Calculated properties

1. W in Im-3m, Al-O pair (Al on W's site and interstitial O), 108-site supercell: RPBE on rescaled r²SCAN geometries (remark: not checked against measurements; the interaction reaches far, so further shells and periodic images may matter; only an order of magnitude, with no vibrational entropy) base-10 logarithm of the mass-action constant for pair formation at 100 °C (dilute solution, concentrations per host atom) 17.3, base-10 logarithm of the mass-action constant for pair formation at 400 °C (dilute solution, concentrations per host atom) 9.6
2. Mo in Im-3m, Si-N pair (Si on Mo's site and interstitial N), 108-site supercell: PBEsol on rescaled r²SCAN geometries (remark: not checked against measurements; the interaction reaches far, so further shells and periodic images may matter; only an order of magnitude, with no vibrational entropy) base-10 logarithm of the mass-action constant for pair formation at 100 °C (dilute solution, concentrations per host atom) 9.1, base-10 logarithm of the mass-action constant for pair formation at 400 °C (dilute solution, concentrations per host atom) 5.2